DFT results

Task: estimate the hybrid DFT (HSE06) result for vanadium incorporated on the zinc sublattice in zincite (zinc oxide) (net charge +3 e).
Answer: distance from V to O (the nearest O) 1.72 Å, stretching force constant between V and O (the nearest O) 24.6 eV/Å², distance from V to O (the 2nd to 4th nearest O) 1.73 Å and stretching force constant between V and O (the 2nd to 4th nearest O) 23.1 eV/Å²

Task: estimate the DFT (r2SCAN) result for vanadium incorporated on the tin sublattice in rutile tin dioxide (net charge +1 e).
Answer: distance from V to O (the 4 nearest O) 1.90 Å, stretching force constant between V and O (the 4 nearest O) 3.3 eV/Å², distance from V to O (the 5th to 6th nearest O) 1.95 Å and stretching force constant between V and O (the 5th to 6th nearest O) 1.0 eV/Å²